DFT results

non-crystalline Hf$_{0.82}$Zr$_{0.1}$La$_{0.08}$O$_{0.94}$N$_{0.68}$; r2SCAN+rVV10 (remark: a learned potential made the glass; this method failed its lab check; its conductivities tend to be low); Allen–Feldman thermal conductivity κ$_{AF}$ at T = 100 K: 0.401 W/m·K; Allen–Feldman thermal conductivity κ$_{AF}$ at T = 150 K: 0.543 W/m·K; Allen–Feldman thermal conductivity κ$_{AF}$ at T = 200 K: 0.652 W/m·K; Allen–Feldman thermal conductivity κ$_{AF}$ at T = 250 K: 0.732 W/m·K; Allen–Feldman thermal conductivity κ$_{AF}$ at T = 400 K: 0.863 W/m·K; Allen–Feldman thermal conductivity κ$_{AF}$ at T = 500 K: 0.904 W/m·K
amorphous Al53Si29B18 oxide; r2SCAN+rVV10 (remark: a learned potential made the glass; this method failed its lab check; its conductivities tend to be low); Allen–Feldman thermal conductivity κ$_{AF}$ at T = 100 K: 0.439 W/m·K; Allen–Feldman thermal conductivity κ$_{AF}$ at T = 150 K: 0.641 W/m·K; Allen–Feldman thermal conductivity κ$_{AF}$ at T = 200 K: 0.789 W/m·K; Allen–Feldman thermal conductivity κ$_{AF}$ at T = 250 K: 0.898 W/m·K; Allen–Feldman thermal conductivity κ$_{AF}$ at T = 400 K: 1.09 W/m·K; Allen–Feldman thermal conductivity κ$_{AF}$ at T = 500 K: 1.15 W/m·K
non-crystalline SiO$_2$–Al$_2$O$_3$ (85.7 mol% SiO$_2$, 14.3 mol% Al$_2$O$_3$); r2SCAN+rVV10 (remark: a learned potential made the glass; this method failed its lab check; its conductivities tend to be low); Allen–Feldman thermal conductivity κ$_{AF}$ at T = 600 K: 1.12 W/m·K
non-crystalline Al$_2$O$_3$–HfO$_2$–SiO$_2$ (30.7 mol% Al$_2$O$_3$, 45.8 mol% HfO$_2$, 23.5 mol% SiO$_2$); r2SCAN+rVV10 (remark: a learned potential made the glass; this method failed its lab check; its conductivities tend to be low); Allen–Feldman thermal conductivity κ$_{AF}$ at T = 100 K: 0.368 W/m·K; Allen–Feldman thermal conductivity κ$_{AF}$ at T = 150 K: 0.539 W/m·K; Allen–Feldman thermal conductivity κ$_{AF}$ at T = 200 K: 0.673 W/m·K; Allen–Feldman thermal conductivity κ$_{AF}$ at T = 250 K: 0.774 W/m·K; Allen–Feldman thermal conductivity κ$_{AF}$ at T = 400 K: 0.948 W/m·K; Allen–Feldman thermal conductivity κ$_{AF}$ at T = 500 K: 1.01 W/m·K
non-crystalline Ta$_2$O$_5$–BaO–Ga$_2$O$_3$–GeO$_2$ (39.7 mol% Ta$_2$O$_5$, 29 mol% BaO, 13 mol% Ga$_2$O$_3$, 18.3 mol% GeO$_2$); r2SCAN+rVV10 (remark: a learned potential made the glass; this method failed its lab check; its conductivities tend to be low); Allen–Feldman thermal conductivity κ$_{AF}$ at T = 100 K: 0.319 W/m·K; Allen–Feldman thermal conductivity κ$_{AF}$ at T = 150 K: 0.413 W/m·K; Allen–Feldman thermal conductivity κ$_{AF}$ at T = 200 K: 0.480 W/m·K; Allen–Feldman thermal conductivity κ$_{AF}$ at T = 250 K: 0.529 W/m·K; Allen–Feldman thermal conductivity κ$_{AF}$ at T = 400 K: 0.615 W/m·K; Allen–Feldman thermal conductivity κ$_{AF}$ at T = 500 K: 0.643 W/m·K
non-crystalline Se$_{44}$Ge$_{25}$Sb$_{17}$Te$_{14}$; r2SCAN+rVV10 (remark: a learned potential made the glass; this method failed its lab check; its conductivities tend to be low); Allen–Feldman thermal conductivity κ$_{AF}$ at T = 600 K: 0.153 W/m·K
non-crystalline Se$_{29}$Te$_{25}$Ge$_{23}$Sb$_{23}$; r2SCAN+rVV10 (remark: a learned potential made the glass; this method failed its lab check; its conductivities tend to be low); Allen–Feldman thermal conductivity κ$_{AF}$ at T = 100 K: 0.142 W/m·K; Allen–Feldman thermal conductivity κ$_{AF}$ at T = 150 K: 0.148 W/m·K; Allen–Feldman thermal conductivity κ$_{AF}$ at T = 200 K: 0.151 W/m·K; Allen–Feldman thermal conductivity κ$_{AF}$ at T = 250 K: 0.152 W/m·K; Allen–Feldman thermal conductivity κ$_{AF}$ at T = 400 K: 0.154 W/m·K; Allen–Feldman thermal conductivity κ$_{AF}$ at T = 500 K: 0.154 W/m·K
amorphous N55Si45 at 2.443 g/cm³; r2SCAN+rVV10 (remark: a learned potential made the glass; this method failed its lab check; its conductivities tend to be low); Allen–Feldman thermal conductivity κ$_{AF}$ at T = 600 K: 1.34 W/m·K
non-crystalline Se$_{57}$Ge$_{17}$Si$_{14}$Te$_{12}$; r2SCAN+rVV10 (remark: a learned potential made the glass; this method failed its lab check; its conductivities tend to be low); Allen–Feldman thermal conductivity κ$_{AF}$ at T = 100 K: 0.118 W/m·K; Allen–Feldman thermal conductivity κ$_{AF}$ at T = 150 K: 0.125 W/m·K; Allen–Feldman thermal conductivity κ$_{AF}$ at T = 200 K: 0.128 W/m·K; Allen–Feldman thermal conductivity κ$_{AF}$ at T = 250 K: 0.130 W/m·K; Allen–Feldman thermal conductivity κ$_{AF}$ at T = 400 K: 0.132 W/m·K; Allen–Feldman thermal conductivity κ$_{AF}$ at T = 500 K: 0.133 W/m·K
non-crystalline SiO$_2$-TeO$_2$ (molar ratio 50:50); r2SCAN+rVV10 (remark: a learned potential made the glass; this method failed its lab check; its conductivities tend to be low); Allen–Feldman thermal conductivity κ$_{AF}$ at T = 600 K: 0.688 W/m·K
non-crystalline Al$_{0.58}$Si$_{0.42}$O$_{0.68}$N$_{0.68}$; r2SCAN+rVV10 (remark: a learned potential made the glass; this method failed its lab check; its conductivities tend to be low); Allen–Feldman thermal conductivity κ$_{AF}$ at T = 600 K: 1.67 W/m·K
amorphous Sn39In22Zn22Al17 oxide; r2SCAN+rVV10 (remark: a learned potential made the glass; this method failed its lab check; its conductivities tend to be low); Allen–Feldman thermal conductivity κ$_{AF}$ at T = 100 K: 0.419 W/m·K; Allen–Feldman thermal conductivity κ$_{AF}$ at T = 150 K: 0.558 W/m·K; Allen–Feldman thermal conductivity κ$_{AF}$ at T = 200 K: 0.657 W/m·K; Allen–Feldman thermal conductivity κ$_{AF}$ at T = 250 K: 0.726 W/m·K; Allen–Feldman thermal conductivity κ$_{AF}$ at T = 400 K: 0.836 W/m·K; Allen–Feldman thermal conductivity κ$_{AF}$ at T = 500 K: 0.869 W/m·K
non-crystalline ZrO$_2$–Al$_2$O$_3$–HfO$_2$–Y$_2$O$_3$ (59.5 mol% ZrO$_2$, 19.6 mol% Al$_2$O$_3$, 13.9 mol% HfO$_2$, 7 mol% Y$_2$O$_3$); r2SCAN+rVV10 (remark: a learned potential made the glass; this method failed its lab check; its conductivities tend to be low); Allen–Feldman thermal conductivity κ$_{AF}$ at T = 600 K: 1.16 W/m·K
amorphous In80Al11Sn9 oxide; r2SCAN+rVV10 (remark: a learned potential made the glass; this method failed its lab check; its conductivities tend to be low); Allen–Feldman thermal conductivity κ$_{AF}$ at T = 600 K: 0.873 W/m·K
non-crystalline C$_{42}$H$_5$N$_{28}$Si$_{25}$ (ρ = 2.903 g/cm³); r2SCAN+rVV10 (remark: a learned potential made the glass; the alloy has partly unmixed; this method failed its lab check; its conductivities tend to be low); Allen–Feldman thermal conductivity κ$_{AF}$ at T = 600 K: 1.87 W/m·K
non-crystalline SiO$_2$–Al$_2$O$_3$–MgO (68.3 mol% SiO$_2$, 22 mol% Al$_2$O$_3$, 9.8 mol% MgO); r2SCAN+rVV10 (remark: a learned potential made the glass; this method failed its lab check; its conductivities tend to be low); Allen–Feldman thermal conductivity κ$_{AF}$ at T = 100 K: 0.471 W/m·K; Allen–Feldman thermal conductivity κ$_{AF}$ at T = 150 K: 0.679 W/m·K; Allen–Feldman thermal conductivity κ$_{AF}$ at T = 200 K: 0.827 W/m·K; Allen–Feldman thermal conductivity κ$_{AF}$ at T = 250 K: 0.934 W/m·K; Allen–Feldman thermal conductivity κ$_{AF}$ at T = 400 K: 1.12 W/m·K; Allen–Feldman thermal conductivity κ$_{AF}$ at T = 500 K: 1.19 W/m·K
non-crystalline Si$_{0.81}$Ca$_{0.19}$O$_{0.94}$N$_{0.58}$; r2SCAN+rVV10 (remark: a learned potential made the glass; the cells have voids; this method failed its lab check; its conductivities tend to be low); Allen–Feldman thermal conductivity κ$_{AF}$ at T = 100 K: 0.430 W/m·K; Allen–Feldman thermal conductivity κ$_{AF}$ at T = 150 K: 0.633 W/m·K; Allen–Feldman thermal conductivity κ$_{AF}$ at T = 200 K: 0.779 W/m·K; Allen–Feldman thermal conductivity κ$_{AF}$ at T = 250 K: 0.886 W/m·K; Allen–Feldman thermal conductivity κ$_{AF}$ at T = 400 K: 1.07 W/m·K; Allen–Feldman thermal conductivity κ$_{AF}$ at T = 500 K: 1.14 W/m·K
amorphous C52H48 at 1.693 g/cm³; r2SCAN+rVV10 (remark: a learned potential made the glass; this method failed its lab check; its conductivities tend to be low); Allen–Feldman thermal conductivity κ$_{AF}$ at T = 600 K: 1.17 W/m·K
amorphous Si73Al27 oxynitride with 21% N; r2SCAN+rVV10 (remark: a learned potential made the glass; this method failed its lab check; its conductivities tend to be low); Allen–Feldman thermal conductivity κ$_{AF}$ at T = 600 K: 1.29 W/m·K
amorphous Ge42Si14Te27Se17; r2SCAN+rVV10 (remark: a learned potential made the glass; this method failed its lab check; its conductivities tend to be low); Allen–Feldman thermal conductivity κ$_{AF}$ at T = 600 K: 0.170 W/m·K
non-crystalline Si$_{0.83}$Ca$_{0.17}$O$_{1.7}$N$_{0.09}$; r2SCAN+rVV10 (remark: a learned potential made the glass; this method failed its lab check; its conductivities tend to be low); Allen–Feldman thermal conductivity κ$_{AF}$ at T = 600 K: 1.08 W/m·K
non-crystalline In$_2$O$_3$-SiO$_2$-SnO$_2$ (molar ratio 72.4:17.2:10.3); r2SCAN+rVV10 (remark: a learned potential made the glass; this method failed its lab check; its conductivities tend to be low); Allen–Feldman thermal conductivity κ$_{AF}$ at T = 600 K: 0.820 W/m·K
non-crystalline Si$_{0.95}$Al$_{0.05}$O$_{0.07}$N$_{1.27}$; r2SCAN+rVV10 (remark: a learned potential made the glass; this method failed its lab check; its conductivities tend to be low); Allen–Feldman thermal conductivity κ$_{AF}$ at T = 100 K: 0.518 W/m·K; Allen–Feldman thermal conductivity κ$_{AF}$ at T = 150 K: 0.857 W/m·K; Allen–Feldman thermal conductivity κ$_{AF}$ at T = 200 K: 1.12 W/m·K; Allen–Feldman thermal conductivity κ$_{AF}$ at T = 250 K: 1.33 W/m·K; Allen–Feldman thermal conductivity κ$_{AF}$ at T = 400 K: 1.68 W/m·K; Allen–Feldman thermal conductivity κ$_{AF}$ at T = 500 K: 1.80 W/m·K
non-crystalline SiO$_2$–CaO–La$_2$O$_3$ (67.4 mol% SiO$_2$, 22.1 mol% CaO, 10.5 mol% La$_2$O$_3$); r2SCAN+rVV10 (remark: a learned potential made the glass; this method failed its lab check; its conductivities tend to be low); Allen–Feldman thermal conductivity κ$_{AF}$ at T = 600 K: 0.824 W/m·K
non-crystalline S$_{81}$Sb$_{19}$; r2SCAN+rVV10 (remark: a learned potential made the glass; this method failed its lab check; its conductivities tend to be low); Allen–Feldman thermal conductivity κ$_{AF}$ at T = 100 K: 0.139 W/m·K; Allen–Feldman thermal conductivity κ$_{AF}$ at T = 150 K: 0.150 W/m·K; Allen–Feldman thermal conductivity κ$_{AF}$ at T = 200 K: 0.155 W/m·K; Allen–Feldman thermal conductivity κ$_{AF}$ at T = 250 K: 0.157 W/m·K; Allen–Feldman thermal conductivity κ$_{AF}$ at T = 400 K: 0.160 W/m·K; Allen–Feldman thermal conductivity κ$_{AF}$ at T = 500 K: 0.161 W/m·K
non-crystalline In$_2$O$_3$–ZnO–Ga$_2$O$_3$–SiO$_2$ (52.4 mol% In$_2$O$_3$, 29 mol% ZnO, 8.9 mol% Ga$_2$O$_3$, 9.7 mol% SiO$_2$); r2SCAN+rVV10 (remark: a learned potential made the glass; this method failed its lab check; its conductivities tend to be low); Allen–Feldman thermal conductivity κ$_{AF}$ at T = 600 K: 0.874 W/m·K
non-crystalline Te$_{63}$Sb$_{23}$As$_7$Ge$_7$; r2SCAN+rVV10 (remark: a learned potential made the glass; this method failed its lab check; its conductivities tend to be low); Allen–Feldman thermal conductivity κ$_{AF}$ at T = 600 K: 0.151 W/m·K
amorphous Hf36Si26Nb23Y15 oxide; r2SCAN+rVV10 (remark: a learned potential made the glass; this method failed its lab check; its conductivities tend to be low); Allen–Feldman thermal conductivity κ$_{AF}$ at T = 100 K: 0.370 W/m·K; Allen–Feldman thermal conductivity κ$_{AF}$ at T = 150 K: 0.503 W/m·K; Allen–Feldman thermal conductivity κ$_{AF}$ at T = 200 K: 0.599 W/m·K; Allen–Feldman thermal conductivity κ$_{AF}$ at T = 250 K: 0.670 W/m·K; Allen–Feldman thermal conductivity κ$_{AF}$ at T = 400 K: 0.789 W/m·K; Allen–Feldman thermal conductivity κ$_{AF}$ at T = 500 K: 0.828 W/m·K
amorphous Ge17As8Se75; r2SCAN+rVV10 (remark: a learned potential made the glass; this method failed its lab check; its conductivities tend to be low); Allen–Feldman thermal conductivity κ$_{AF}$ at T = 600 K: 0.134 W/m·K
non-crystalline Se$_{62}$Si$_{38}$; r2SCAN+rVV10 (remark: a learned potential made the glass; this method failed its lab check; its conductivities tend to be low); Allen–Feldman thermal conductivity κ$_{AF}$ at T = 600 K: 0.183 W/m·K
non-crystalline Hf$_{0.69}$Sc$_{0.31}$O$_{1.27}$N$_{0.38}$; r2SCAN+rVV10 (remark: a learned potential made the glass; this method failed its lab check; its conductivities tend to be low); Allen–Feldman thermal conductivity κ$_{AF}$ at T = 100 K: 0.401 W/m·K; Allen–Feldman thermal conductivity κ$_{AF}$ at T = 150 K: 0.561 W/m·K; Allen–Feldman thermal conductivity κ$_{AF}$ at T = 200 K: 0.684 W/m·K; Allen–Feldman thermal conductivity κ$_{AF}$ at T = 250 K: 0.772 W/m·K; Allen–Feldman thermal conductivity κ$_{AF}$ at T = 400 K: 0.915 W/m·K; Allen–Feldman thermal conductivity κ$_{AF}$ at T = 500 K: 0.959 W/m·K
non-crystalline Si$_{0.83}$Al$_{0.17}$O$_{1.77}$N$_{0.09}$; r2SCAN+rVV10 (remark: a learned potential made the glass; this method failed its lab check; its conductivities tend to be low); Allen–Feldman thermal conductivity κ$_{AF}$ at T = 100 K: 0.451 W/m·K; Allen–Feldman thermal conductivity κ$_{AF}$ at T = 150 K: 0.647 W/m·K; Allen–Feldman thermal conductivity κ$_{AF}$ at T = 200 K: 0.786 W/m·K; Allen–Feldman thermal conductivity κ$_{AF}$ at T = 250 K: 0.887 W/m·K; Allen–Feldman thermal conductivity κ$_{AF}$ at T = 400 K: 1.07 W/m·K; Allen–Feldman thermal conductivity κ$_{AF}$ at T = 500 K: 1.13 W/m·K